First-principles data

3C-SiC (F-43m), Be on Si's site, 3C polytype, charge -1, spin 1/2, about C3v symmetry, nucleus: Si with 4 C at 1.86 to 1.90 Å, 4.87 Å from the atom with the most spin, mean of 3 alike | HSE06 hybrid DFT (remark: the isotropic part lacks core polarization) | principal ²⁹Si hyperfine value (smallest in size) -3.26 MHz | principal ²⁹Si hyperfine value (middle in size) -3.47 MHz | principal ²⁹Si hyperfine value (largest in size) -8.23 MHz